| crystal | space group | functional | inverse range of the screening [Å⁻¹] |
|---|---|---|---|
| NaAgP6O16 | P1 | a fit to the RPA's screening (on r²SCAN's bands) | 1.41 |